First-principles data

Pb3SnTe4 in Cmmm, neutral Pb vacancy (site 2 of 2), 32-atom cell, from the pure elements
functional: DFT-HSE06
remark: doubtful: it includes the strain energy of another functional's geometry
energy of formation: 1.81 eV

InGaAsSb in Pmm2, neutral As interstitial, 24-atom host supercell, chemical potentials taken from the elemental phases
functional: DFT-r2SCAN
energy of formation: 2.68 eV

Ag9In2Bi in P4/mmm, neutral Ag vacancy (site 1 of 4), 24-atom cell, from the pure elements
functional: PET-OMat-S (machine-learned potential)
energy of formation: 0.38 eV

Y$_5$Sc$_3$As$_8$ in R$\bar{3}$m, neutral Y-site vacancy (site 1 of 3), 32-atom host supercell, chemical potentials taken from the elemental phases
functional: DFT-HSE06
remark: doubtful: it includes the strain energy of another functional's geometry
energy of formation: 7.16 eV